Calculated properties

| Formula | Space group | System | Method | Remark | Result |
|---|---|---|---|---|---|
| Au4Ge4BiSb3 | P3m1 | - | GGA-PBEsol | - | N(E) within ~0.4 eV of E_F 0.449 states/eV per atom; maximum phonon frequency at Γ (simulation cell) 157.8 1/cm; energy of mixing ΔE_mix (reference states: AuGeBi and AuGeSb, both in space group P3m1) 3.456 meV per atom |
| Ge4MoTi6W | C2/m, No. 12 | - | vdW-DF3-opt2 | - | N(E) within ~0.4 eV of E_F 0.690 states/eV per atom |
| AgAuPd3Sn | Pm, No. 6 | - | r²SCAN | - | average volume per atom 16.6 Å3/atom |
| La2Ga3Ge | Pmm2 | - | r²SCAN | - | N(E) within ~0.2 eV of E_F 0.355 states/eV per atom; free-carrier plasma energy averaged over all directions 3.523 eV; product of resistivity and electron mean free path, averaged over directions 22.10 10⁻¹⁶ Ω m² |
| In2AlBSb4 | Amm2 | - | GGA-PBEsol | - | ΔH_f 0.19 eV per atom |
| KRb3H4Po4 | Imm2 | - | HISS | doubtful | calculated minimum vertical band gap 0.874 eV |
| Li2PbGeTe3Se | Cm | - | HSE | - | mass density 5.281 g/cm^3; mean NN distance 2.581 angstrom; a-axis lattice constant 8.772 angstrom; b-axis lattice constant 10.38 angstrom; lattice parameter c 6.571 angstrom; conventional unit cell angle β 127.4 degrees |
| BiLi2O4Tl | I-42m, No. 121 | - | r²SCAN | - | electron band mass 0.85 m0 |
| CZr3 | Immm, No. 71 | - | GGA-PBEsol | - | ΔH_f -0.44 eV per atom |
| La2SbSe | C2/m, No. 12 | - | HISS | - | N(E) within ~0.4 eV of E_F 0.359 states/eV per atom |
| AsCaCu2Si | I4mm, No. 107 | in the CaPd2SiAs lattice | r²SCAN | - | phonon resistivity ρ_ph perpendicular to c at T = 300 K 18.49 uOhm cm; phonon-induced electrical resistivity in the c direction at 300 K 19.76 uOhm cm; electron-phonon coupling parameter 0.314; electronic mean free path ℓ at 300 K 10.94 nm |
| CGaMn2 MAX phase | - | - | HSE | - | calculated energy band gap 0.00 eV |
| HfTe2 | P6_3mc, No. 186 | ε_biax = -1% in the (0001) plane | LAK | - | N(E) within ~0.2 eV of E_F 0.216 states/eV per atom |
| Zr2Co2Ag | Immm | -1.5% biaxial strain in the (001) plane | HSE | doubtful: it relaxed to a cell whose proportions differ from the given one's by over 8% | calculated energy band gap 0.00 eV |
| S2Se4Sn2Zr | P3m1, No. 156 | uniaxial ε_[0001] = +2.4%, ε_⊥ = 0 | HSE06+D3(BJ) | - | lowest optical phonon frequency at Γ (imaginary shown as negative) 21.54 1/cm |
| Cl3Cu2HgI | P1, No. 1 | - | PET-OMAD-S (machine-learned potential) | - | ΔH_f -0.48 eV per atom |